First-principles data

Compound  System  Theory  Remark  Thermochemical threshold energy at 0 K [eV]
gas-phase dissociative electron attachment e⁻ + AuMe → Au + CH3⁻  -  r²SCAN-D4//ωB97X-D3(BJ)  not checked against measurements  2.84
gas-phase dissociative ionization e⁻ + MgEt(NH2) → MgEt + NH2⁺ + 2 e⁻  -  r²SCAN-D4//ωB97X-D3(BJ)  not checked against measurements  14.40
gas-phase dissociative ionization e⁻ + AsH2(OtBu) → AsH(OtBu) + H⁺ + 2 e⁻  -  ωB97M-V//ωB97X-D3(BJ)  not checked against measurements  16.33
gas-phase dissociative ionization e⁻ + TiCpBr → TiBr + Cp⁺ + 2 e⁻  -  PBE0-D3(BJ)//ωB97X-D3(BJ)  not checked against measurements  12.79
the gas-phase dissociative ionization e⁻ + Me2C=CH2 → CH3C(CH)CH3 + H⁺ + 2 e⁻  parent molecule: isobutene  B2GP-PLYP-D3(BJ)//ωB97X-D3(BJ)  this method's mean absolute error is over its lab check's limit  18.30
gas-phase ion-pair formation e⁻ + 4-CF3C6H4NH2 → C7H6F2N⁺ (SMILES Nc1ccc([C](F)F)cc1) + F⁻ + e⁻  parent molecule: 4-(trifluoromethyl)aniline  PBE0-D3(BJ)//ωB97X-D3(BJ)  not checked against measurements  7.68
gas-phase dissociative electron attachment e⁻ + Sr(allyl)2 → Sr(allyl) + allyl⁻  -  CCSD(T)//ωB97X-D3(BJ)  not checked against measurements  1.93
the gas-phase dissociative electron attachment e⁻ + IrOBr → IrBr + O⁻  -  ωB97M-V//ωB97X-D3(BJ)  not checked against measurements; unsure, as CCSD(T) disagrees  3.34
gas-phase ion-pair formation e⁻ + GeH3(OMe) → GeH3⁻ + OCH3⁺ (rearranged) + e⁻  -  B2GP-PLYP-D3(BJ)//ωB97X-D3(BJ)  not checked against measurements  9.40
the gas-phase dissociative ionization e⁻ + ZnHI → ZnI + H⁺ + 2 e⁻  -  B2GP-PLYP-D3(BJ)//ωB97X-D3(BJ)  not checked against measurements  16.70
the gas-phase dissociative electron attachment e⁻ + GeMe3(SMe) → GeMe2(SMe)⁻ + CH3  -  r²SCAN-D4//ωB97X-D3(BJ)  not checked against measurements  1.43
dipolar dissociation (DD) channel e⁻ + LaCl2(NCO) → Cl⁻ + [LaCl(NCO)]⁺ + e⁻ (gas phase)  -  B2GP-PLYP-D3(BJ)//ωB97X-D3(BJ)  not checked against measurements  7.59
dipolar dissociation (DD) channel e⁻ + TeHF → F⁻ + [TeH]⁺ + e⁻ (gas phase)  -  r²SCAN-D4//ωB97X-D3(BJ)  not checked against measurements  9.13
the gas-phase dissociative electron attachment e⁻ + MoO2Br → MoOBr⁻ + O  -  CCSD(T)//ωB97X-D3(BJ)  not checked against measurements; some of this molecule's thresholds have a large triples correction; a ground state's spin is unsure  4.78
La(SiH3)Cl + Cl⁻ channel of DEA to gaseous La(SiH3)Cl2  -  ωB97M-V//ωB97X-D3(BJ)  not checked against measurements  1.80
the gas-phase dissociative electron attachment e⁻ + BCl2(OH2) → BCl2⁻ + H2O  -  r²SCAN-D4//ωB97X-D3(BJ)  not checked against measurements  -0.73
gas-phase dissociative ionization e⁻ + SiH2Ph → SiHPh⁺ + H + 2 e⁻  -  ωB97M-V//ωB97X-D3(BJ)  not checked against measurements  10.58
gas-phase dissociative ionization e⁻ + RuCpMe(CO)2 → RuCp(CO)2⁺ + CH3 + 2 e⁻  -  B2GP-PLYP-D3(BJ)//ωB97X-D3(BJ)  not checked against measurements  9.31
formation of the NH2⁺/RuF2⁻ ion pair in electron collisions with free RuF2(NH2) molecules  -  CCSD(T)//ωB97X-D3(BJ)  not checked against measurements; a ground state's spin is unsure  11.18
the gas-phase dissociative electron attachment e⁻ + NiClBr → NiBr + Cl⁻  -  r²SCAN-D4//ωB97X-D3(BJ)  not checked against measurements  0.66
the gas-phase dissociative ionization e⁻ + SnCl3(NiPr2) → SnCl2(NiPr2) + Cl⁺ + 2 e⁻  -  PBE0-D3(BJ)//ωB97X-D3(BJ)  not checked against measurements  16.19
the gas-phase ion-pair formation e⁻ + AlCl(OH) → AlCl⁺ + OH⁻ + e⁻  -  ωB97M-V//ωB97X-D3(BJ)  not checked against measurements  10.79
the gas-phase dissociative electron attachment e⁻ + GaMe(NiPr2) → Ga(NiPr2) + CH3⁻  -  ωB97M-V//ωB97X-D3(BJ)  not checked against measurements  0.95
gas-phase ion-pair formation e⁻ + Zr(CH2Ph)Cl3 → ZrCl3⁻ + CH2Ph⁺ + e⁻  -  PBE0-D3(BJ)//ωB97X-D3(BJ)  not checked against measurements; a ground state's spin is unsure  8.62